{"formula": "a-HfAlOxNy (Hf:Al = 53:47, O:N = 80:20)", "xc": "r²SCAN+rVV10", "remark": "a learned potential made the glass; this method failed its lab check; its conductivities tend to be low", "Allen–Feldman thermal conductivity κAF at 300 K [W/(m·K)]": 0.847, "thermal diffusivity at 300 K [mm²/s]": 0.339}
{"formula": "a-SiOxNy (O:N = 83:17)", "xc": "r²SCAN+rVV10", "remark": "a learned potential made the glass; the cells have voids; this method failed its lab check; its conductivities tend to be low", "Allen–Feldman thermal conductivity κAF at 300 K [W/(m·K)]": 1.00, "thermal diffusivity at 300 K [mm²/s]": 0.573}
{"formula": "a-Ge0.32Se0.44S0.24", "xc": "r²SCAN+rVV10", "remark": "a learned potential made the glass; this method failed its lab check; its conductivities tend to be low", "Allen–Feldman thermal conductivity κAF at 300 K [W/(m·K)]": 0.159, "thermal diffusivity at 300 K [mm²/s]": 0.123}
{"formula": "a-SiAlOxNy (Si:Al = 90:10, O:N = 10:90)", "xc": "r²SCAN+rVV10", "remark": "a learned potential made the glass; this method failed its lab check; its conductivities tend to be low", "Allen–Feldman thermal conductivity κAF at 300 K [W/(m·K)]": 1.41, "thermal diffusivity at 300 K [mm²/s]": 0.679}
{"formula": "a-SiAlOxNy (Si:Al = 78:22, O:N = 40:60)", "xc": "r²SCAN+rVV10", "remark": "a learned potential made the glass; this method failed its lab check; its conductivities tend to be low", "Allen–Feldman thermal conductivity κAF at 300 K [W/(m·K)]": 1.27, "thermal diffusivity at 300 K [mm²/s]": 0.611}
{"formula": "a-Ti0.53Ga0.3Si0.17O1.85", "xc": "r²SCAN+rVV10", "remark": "a learned potential made the glass; this method failed its lab check; its conductivities tend to be low", "Allen–Feldman thermal conductivity κAF at 300 K [W/(m·K)]": 0.944, "thermal diffusivity at 300 K [mm²/s]": 0.395}
{"formula": "amorphous Sn5Se95", "xc": "r²SCAN+rVV10", "remark": "a learned potential made the glass; this method failed its lab check; its conductivities tend to be low", "Allen–Feldman thermal conductivity κAF at 300 K [W/(m·K)]": 0.129, "thermal diffusivity at 300 K [mm²/s]": 0.102}
{"formula": "amorphous Ge18Sb17Se65", "xc": "r²SCAN+rVV10", "remark": "a learned potential made the glass; this method failed its lab check; its conductivities tend to be low", "Allen–Feldman thermal conductivity κAF at 300 K [W/(m·K)]": 0.147, "thermal diffusivity at 300 K [mm²/s]": 0.114}
{"formula": "amorphous La39Hf33Zr28 oxide", "xc": "r²SCAN+rVV10", "remark": "a learned potential made the glass; this method failed its lab check; its conductivities tend to be low", "Allen–Feldman thermal conductivity κAF at 300 K [W/(m·K)]": 0.790, "thermal diffusivity at 300 K [mm²/s]": 0.336}
{"formula": "a-SiCaOxNy (Si:Ca = 62:38, O:N = 78:22)", "xc": "r²SCAN+rVV10", "remark": "a learned potential made the glass; this method failed its lab check; its conductivities tend to be low", "Allen–Feldman thermal conductivity κAF at 300 K [W/(m·K)]": 0.872, "thermal diffusivity at 300 K [mm²/s]": 0.439}
{"formula": "a-Al0.4Hf0.3Si0.3O1.8", "xc": "r²SCAN+rVV10", "remark": "a learned potential made the glass; this method failed its lab check; its conductivities tend to be low", "Allen–Feldman thermal conductivity κAF at 300 K [W/(m·K)]": 0.790, "thermal diffusivity at 300 K [mm²/s]": 0.354}
{"formula": "a-Ge0.16Te0.63Se0.21", "xc": "r²SCAN+rVV10", "remark": "a learned potential made the glass; this method failed its lab check; its conductivities tend to be low", "Allen–Feldman thermal conductivity κAF at 300 K [W/(m·K)]": 0.123, "thermal diffusivity at 300 K [mm²/s]": 0.107}
{"formula": "a-Si0.1Al0.07Te0.83O1.965", "xc": "r²SCAN+rVV10", "remark": "a learned potential made the glass; this method failed its lab check; its conductivities tend to be low", "Allen–Feldman thermal conductivity κAF at 300 K [W/(m·K)]": 0.527, "thermal diffusivity at 300 K [mm²/s]": 0.257}
{"formula": "a-Al0.57Sr0.43O1.285", "xc": "r²SCAN+rVV10", "remark": "a learned potential made the glass; this method failed its lab check; its conductivities tend to be low", "Allen–Feldman thermal conductivity κAF at 300 K [W/(m·K)]": 0.750, "thermal diffusivity at 300 K [mm²/s]": 0.365}
{"formula": "a-Ge0.25Te0.37Se0.38", "xc": "r²SCAN+rVV10", "remark": "a learned potential made the glass; this method failed its lab check; its conductivities tend to be low", "Allen–Feldman thermal conductivity κAF at 300 K [W/(m·K)]": 0.122, "thermal diffusivity at 300 K [mm²/s]": 0.102}
{"formula": "a-Hf0.83Ti0.09Ta0.08O2.04", "xc": "r²SCAN+rVV10", "remark": "a learned potential made the glass; this method failed its lab check; its conductivities tend to be low", "Allen–Feldman thermal conductivity κAF at 300 K [W/(m·K)]": 0.843, "thermal diffusivity at 300 K [mm²/s]": 0.331}
{"formula": "a-Nb0.44Ti0.38W0.11Si0.07O2.33", "xc": "r²SCAN+rVV10", "remark": "a learned potential made the glass; this method failed its lab check; its conductivities tend to be low", "Allen–Feldman thermal conductivity κAF at 300 K [W/(m·K)]": 0.769, "thermal diffusivity at 300 K [mm²/s]": 0.355}
{"formula": "a-Ti0.36Ta0.26Y0.2Zr0.18O2.03", "xc": "r²SCAN+rVV10", "remark": "a learned potential made the glass; this method failed its lab check; its conductivities tend to be low", "Allen–Feldman thermal conductivity κAF at 300 K [W/(m·K)]": 0.927, "thermal diffusivity at 300 K [mm²/s]": 0.369}
{"formula": "a-In0.08Te0.2Se0.72", "xc": "r²SCAN+rVV10", "remark": "a learned potential made the glass; this method failed its lab check; its conductivities tend to be low", "Allen–Feldman thermal conductivity κAF at 300 K [W/(m·K)]": 0.139, "thermal diffusivity at 300 K [mm²/s]": 0.109}
{"formula": "a-Si–N (64 at.% Si and 36 at.% N, ρ = 2.362 g/cm³)", "xc": "r²SCAN+rVV10", "remark": "a learned potential made the glass; this method failed its lab check; its conductivities tend to be low", "Allen–Feldman thermal conductivity κAF at 300 K [W/(m·K)]": 0.834, "thermal diffusivity at 300 K [mm²/s]": 0.487}
{"formula": "a-HfYOxNy (Hf:Y = 53:47, O:N = 78:22)", "xc": "r²SCAN+rVV10", "remark": "a learned potential made the glass; this method failed its lab check; its conductivities tend to be low", "Allen–Feldman thermal conductivity κAF at 300 K [W/(m·K)]": 0.817, "thermal diffusivity at 300 K [mm²/s]": 0.345}
{"formula": "amorphous Hf85Si10Al5 oxide", "xc": "r²SCAN+rVV10", "remark": "a learned potential made the glass; this method failed its lab check; its conductivities tend to be low", "Allen–Feldman thermal conductivity κAF at 300 K [W/(m·K)]": 0.799, "thermal diffusivity at 300 K [mm²/s]": 0.321}
{"formula": "a-B0.47C0.07N0.46 (ρ = 3.114 g/cm³)", "xc": "r²SCAN+rVV10", "remark": "a learned potential made the glass; the glass is under strong stress; this method failed its lab check; its conductivities tend to be low", "Allen–Feldman thermal conductivity κAF at 300 K [W/(m·K)]": 2.26, "thermal diffusivity at 300 K [mm²/s]": 0.945}
{"formula": "amorphous Si85Ge15 oxide", "xc": "r²SCAN+rVV10", "remark": "a learned potential made the glass; the cells have voids; this method failed its lab check; its conductivities tend to be low", "Allen–Feldman thermal conductivity κAF at 300 K [W/(m·K)]": 0.851, "thermal diffusivity at 300 K [mm²/s]": 0.508}
{"formula": "a-As0.2Te0.6Se0.07S0.13", "xc": "r²SCAN+rVV10", "remark": "a learned potential made the glass; this method failed its lab check; its conductivities tend to be low", "Allen–Feldman thermal conductivity κAF at 300 K [W/(m·K)]": 0.136, "thermal diffusivity at 300 K [mm²/s]": 0.112}
{"formula": "a-Zr0.5Te0.5O2", "xc": "r²SCAN+rVV10", "remark": "a learned potential made the glass; this method failed its lab check; its conductivities tend to be low", "Allen–Feldman thermal conductivity κAF at 300 K [W/(m·K)]": 0.655, "thermal diffusivity at 300 K [mm²/s]": 0.301}
{"formula": "a-Si0.77Al0.13La0.1O1.885", "xc": "r²SCAN+rVV10", "remark": "a learned potential made the glass; the cells have voids; this method failed its lab check; its conductivities tend to be low", "Allen–Feldman thermal conductivity κAF at 300 K [W/(m·K)]": 0.816, "thermal diffusivity at 300 K [mm²/s]": 0.454}
{"formula": "a-In0.85Sn0.15O1.57", "xc": "r²SCAN+rVV10", "remark": "a learned potential made the glass; this method failed its lab check; its conductivities tend to be low", "Allen–Feldman thermal conductivity κAF at 300 K [W/(m·K)]": 0.807, "thermal diffusivity at 300 K [mm²/s]": 0.322}
{"formula": "a-Al0.67Li0.2Ti0.13O1.365", "xc": "r²SCAN+rVV10", "remark": "a learned potential made the glass; this method failed its lab check; its conductivities tend to be low", "Allen–Feldman thermal conductivity κAF at 300 K [W/(m·K)]": 1.38, "thermal diffusivity at 300 K [mm²/s]": 0.544}
{"formula": "a-Hf0.53Sr0.3Sc0.17O1.615", "xc": "r²SCAN+rVV10", "remark": "a learned potential made the glass; this method failed its lab check; its conductivities tend to be low", "Allen–Feldman thermal conductivity κAF at 300 K [W/(m·K)]": 0.720, "thermal diffusivity at 300 K [mm²/s]": 0.309}
{"formula": "a-Zr0.44Ge0.37Hf0.19O2", "xc": "r²SCAN+rVV10", "remark": "a learned potential made the glass; this method failed its lab check; its conductivities tend to be low", "Allen–Feldman thermal conductivity κAF at 300 K [W/(m·K)]": 0.813, "thermal diffusivity at 300 K [mm²/s]": 0.342}
{"formula": "a-Ta0.63Si0.24La0.13O2.25", "xc": "r²SCAN+rVV10", "remark": "a learned potential made the glass; this method failed its lab check; its conductivities tend to be low", "Allen–Feldman thermal conductivity κAF at 300 K [W/(m·K)]": 0.632, "thermal diffusivity at 300 K [mm²/s]": 0.298}